Q: What does HSE06 give for ReLu2C2 (Pnma) (r2SCAN-optimized geometry with lattice parameters b < a < c)?
A: The areal ballistic conductance for transport normal to the (111) plane is 0.311 ×10¹⁵ S/m².